First-principles data

tetragonal Mg2BaSi2 in I4/mmm by DFT (r2SCAN) => main component Vzz of the EFG tensor at Ba 7.91 ×10²¹ V/m², electric field gradient asymmetry η at the barium nucleus 0.00, unsigned quadrupole coupling constant (QCC) of Ba 45.2 MHz, position of the highest-frequency peak in the barium NQR spectrum 22.6 MHz, main component Vzz of the EFG tensor at Mg -0.27 ×10²¹ V/m², electric field gradient asymmetry η at the magnesium nucleus 0.00